Calculated properties

With r2SCAN+rVV10, we obtain for Bi₃GaS₃TeSe₂ (Pm, #6) a CBM effective mass of 0.34 m_0.